With r2SCAN meta-GGA, we obtain for WYMgSrO6 (space group Cm) (using the CaMgYWO6 cell parameters) a ⟨dNN⟩ of 2.029 Å and a mean distance d_avg of the 5 nearest atoms from the Sr site of 2.490 Å. Calculations on V2B3 (space group Cmcm) ((001) in-plane biaxial strain of +2%) with r2SCAN meta-GGA yield a longest B bond length in the first coordination shell of 1.760 Å and a strain component in the direction normal to (001) of -0.693 %. Calculations on ordered Cs0.25K0.25Rb0.5LiTe (space group I4mm) ((001) in-plane biaxial strain of -0.75%) with r2SCAN meta-GGA yield a strain component in the direction normal to (001) of 0.714 %. With DFT (PBEsol), we obtain for rutile MoO2 (space group P4_2/mnm) an electronic DOS in a window of about ±0.2 eV centered on the Fermi energy of 0.539 states/eV per atom and an electron spin polarization in an energy window around EF of 36.53 %. Calculations on AuAgBa2As2 (space group P-6m2) with PET-OMat-S (machine-learned potential) (remark: without LO-TO splitting) yield a highest optical phonon frequency at Γ of 149 cm⁻¹. With r2SCAN meta-GGA, we obtain for FeZn3Te4 (space group P-42m) a cell volume per atom of 28.6 Å³/atom. With HSEsol, we obtain for CoIrW2 (space group P4/mmm) (remark: without LO-TO splitting) a highest optical phonon frequency at Γ of 272 cm⁻¹. Calculations on Bi3AsS6 (space group R3m) with HSE06+D3(BJ) yield a calculated electronic band gap of 0.90 eV. Calculations on Cu3Ta (space group P4/mmm) with DFT-LDA yield an electronic DOS in a window of about ±0.2 eV centered on the Fermi energy of 0.547 states/eV per atom and a mean carrier speed at the Fermi energy of 5.417 10⁵ m/s. With HSE06 hybrid DFT, we obtain for C40 TaGe2 (under +2.25% shear between [0001] and [1-100]) a lowest Γ-point phonon frequency excluding acoustic modes (imaginary reported as negative) of 69.15 cm⁻¹. With r2SCAN meta-GGA, we obtain for AlSc2F9 (space group P-3m1) a formation energy from the elements of -4.13 eV per atom. Calculations on Ag2BeIBr3 (space group Cm) with PET-OMAD-S (machine-learned potential) yield a GH of 4.22 GPa, a modulus of elasticity (Hill average) of 11.68 GPa, a maximum zone-centre phonon frequency ω_max of the modelled cell of 482.2 cm⁻¹, an E_mix (ref. BeAg2I4 and BeAg2Br4, both I-42m) of -0.592 meV/atom, a Poisson's ratio νH in the Hill approximation of 0.384 and a vL (polycrystal) of 2.178 km s⁻¹.